Simulation summary

Task: estimate the DFT (r2SCAN) result for Ag3MnSc4 in No. 123.
Answer: ħω_p 3.80 eV, Fermi velocity v_F (rms) 3.62 ×10⁵ m/s, ρλ 13.6 ×10⁻¹⁶ Ω m², lowest plasma frequency ω_p 1.79 eV, largest intraband plasma frequency 4.48 eV and product of bulk resistivity and mean free path (ρ_0λ) along the optimal axis 10.0 ×10⁻¹⁶ Ω m²

Q: What does r²SCAN+rVV10 give for NiS2 in No. 14?
A: The Re ε_r at 633 nm wavelength is 10 and the dielectric loss factor ε″ at 633 nm wavelength is 11.

Task: estimate the r²SCAN+rVV10 result for Bi5Cd2In in No. 8.
Answer: minimum Cd–Cd interatomic distance 2.88 Å, Cd–Bi nearest-neighbor distance 3.06 Å and Cd–In nearest-neighbor distance 3.29 Å

Q: What does hybrid DFT (HSE06) give for Ba2IrO6Ti in No. 225?
A: The calculated band-gap energy is 0.00 eV.

Q: What does DFT (r2SCAN) give for CdO6PtU in No. 163?
A: The electric field gradient V_zz at Cd is -1.76 ×10²¹ V/m², the EFG asymmetry parameter η at the Cd site is 0.00, the electric field gradient V_zz at U is 31.5 ×10²¹ V/m², the EFG asymmetry parameter η at the U site is 0.00, the electric field gradient V_zz at O is 11.2 ×10²¹ V/m² and the EFG asymmetry parameter η at the O site is 0.50.

Task: estimate the DFT (r2SCAN) result for MgO6PaRa2 in No. 225.
Answer: Mg–O nearest-neighbor distance 2.13 Å, Pa–O nearest-neighbor distance 2.15 Å and Ra–O nearest-neighbor distance 3.03 Å

Task: estimate the r²SCAN+rVV10 result for Br4Cl2Cs2Zr in No. 12.
Answer: electric field gradient V_zz at Cl 5.40 ×10²¹ V/m², EFG asymmetry parameter η at the Cl site 0.26, Cl quadrupolar coupling constant C_Q (absolute value) 10.7 MHz and position of the highest-frequency peak in the chlorine NQR spectrum 5.40 MHz

Task: estimate the DFT (r2SCAN) result for Zr5Ge2As in I4/mcm.
Answer: imaginary part of the interband dielectric function at 3 eV 13 and imaginary part of the interband dielectric function at 5 eV 13

Task: estimate the DFT (r2SCAN) result for HfPd4Pt4 in I4/mmm.
Answer: DOS at E_F 1.11 per eV per atom

Task: estimate the r²SCAN with spin–orbit coupling result for B2Cr2Fe in No. 65.
Answer: anisotropy constant K 0.24 MJ/m³ and magnetocrystalline anisotropy energy 0.068 meV per magnetic atom

Task: estimate the r²SCAN+rVV10 result for K2NdP2S7 in No. 14.
Answer: formation energy -1.23 eV atom⁻¹

Q: What does r²SCAN+rVV10 give for Cl6Cs2NaTl3 in No. 12?
A: The average Bader volume of Cs is 37.8 Å3, the average Bader volume of Na is 10.0 Å3, the average Bader volume of Tl is 33.8 Å3 and the average Bader volume of Cl is 34.9 Å3.

Task: estimate the DFT (r2SCAN) result for GeNi2Ti5 in No. 140.
Answer: absorption cross section per unit volume of a small sphere in water from 400 to 700 nm 13 μm²/μm³ and absorption cross section per unit volume of a small sphere in water from 700 to 1350 nm 5.4 μm²/μm³

Task: estimate the r²SCAN+rVV10 result for C7H7N3 in Pca21.
Answer: electron effective mass m_e* along the a direction 0.94 m_0, electron effective mass along b 2.5 m_0 and electron effective mass along c 4.1 m_0

Task: estimate the r²SCAN+rVV10 result for C20H20N2O8Zn in P-1.
Answer: Zn quadrupolar coupling constant C_Q (absolute value) 7.54 MHz and position of the highest-frequency peak in the zinc NQR spectrum 2.12 MHz

Task: estimate the DFT (r2SCAN) result for AlBa2Ge2Li in No. 72.
Answer: average net Bader charge per Li atom 0.85 e, average net Bader charge per Ba atom 1.14 e, average net Bader charge per Al atom 1.30 e and average net Bader charge per Ge atom -2.22 e